Ca2SnTe3 (space group Immm), +1% uniaxial strain along [010] by r2SCAN -> length of lattice vector a 4.514 Å, cell length b 6.449 Å, lattice constant c 13.60 Å, density ρ 4.879 g/cm3, nearest-neighbor distance averaged over all atoms 3.196 Å, shortest Sn–X distance (X in the first shell) 3.207 Å